Calculated properties

Within PBEsol, the (100) surface of MgLaSn (space group I4/mmm) (4.5 Å film) is found to have an electron work function of 3.14 eV. The (010) surface of CaMg2Ir (space group Cmcm) (10.2 Å film) was studied in v2-sregTM, where its electron work function equals 2.66 eV. A neutral Se vacancy (site 6 of 7) in a sheet of V2Pt3S3Se7 (30-atom cell) was studied in GAM (remark: doubtful), where its electron work function equals 5.29 eV. Rh2 Sn1 Y1(100) (space group #139) (slab thickness = 8.9 Å) was studied in PBEsol, where its electron work function equals 3.67 eV. Within HSE06, Ge1 Hf1 Ir1(100) (space group #62) (slab thickness = 9.7 Å) is found to have an electron work function of 3.10 eV. Within HSE06, the (110) surface of HfPdAgAl (space group F-43m) (11.4 Å film) is found to have an electron work function of 4.11 eV. Sn2 Sr1 Zn2(100) (space group #11) (slab thickness = 14.0 Å) was studied in HSE06, where its electron work function equals 3.66 eV. The (0001) surface of Ni3Sn4 (space group R-3m) (8.7 Å film) was studied in optB86b-vdW, where its electron work function equals 4.04 eV. Ca3 Sr1 Zn1(010) (space group #8) (slab thickness = 4.1 Å) was studied in r²SCAN, where its electron work function equals 2.57 eV. Within HSE06, a two-dimensional crystal of Nb1 S2 Te2 W1 (remark: doubtful) is found to have an electron work function of 5.09 eV. Al1 N2 Si1 Ti4(11-20) (space group #187) (slab thickness = 4.4 Å) was studied in r²SCAN+D3(BJ), where its electron work function equals 3.41 eV. Within r²SCAN+SOC, Sn3 Sr1 Ti1(11-20) (space group #194) (slab thickness = 13.8 Å) is found to have an electron work function of 4.21 eV.